formula; space group; theory; remark; energy of formation [eV/atom]
IrPbBaO₄; I4mm; DFT-PBE; doubtful: it includes the strain energy of another functional's geometry; -1.31